compound & case & functional & remark & mean Bader charge of the cations in cation layer 1, counted inward from the surface and averaged over the two faces [e] & mean Bader charge of the cations in cation layer 2, counted inward from the surface and averaged over the two faces [e] & mean Bader charge of the cations in cation layer 3, counted inward from the surface and averaged over the two faces [e] \\
\hline
free-standing HfO$_2$ slab (parent phase: tetragonal P42/nmc, orientation: (001), cation layers: 6) & indexed on a 3.6 × 3.6 × 5.2 Å cell, with 4 H2O taken up on each face per 25 Å² cell & r2SCAN+rVV10 & not checked against measurements; it may have no barrier to the lower form; only metastable & 2.67 & 2.67 & 2.67 \\
free-standing ZrO$_2$ slab (parent phase: cubic Fm-3m, orientation: (111), cation layers: 5) & with 1 HF taken up on each face per 45 Å² cell & r2SCAN+rVV10 & not checked against measurements; the film left that phase as it relaxed, and what it became depends on the search & 2.68 & 2.69 & 2.69 \\